First-principles data

With GGA-PBEsol, we obtain for GaY2Lu3N6 (#187) (constrained to the Sc3Y2GaN6 lattice) (remark: doubtful) a static relative permittivity of 26.0.